First-principles data

1. p(2×2)-O/Ir(111) (0.25 ML, fcc hollow), surface Ir atom (bonded to O and 9 Ir, and to Sn of the adsorbate; 1.1 Å below the adsorbate-free surface's top heavy atom) beside intact adsorbed SnCl4, surface coverage 0.98 nm⁻²: r2SCAN on r2SCAN+rVV10 geometries (remark: at best metastable, as a reacted form is lower) Bader charge of Ir (ground state) 0.03 e, Bader charge of Ir (with the core hole, counting its charge) -0.13 e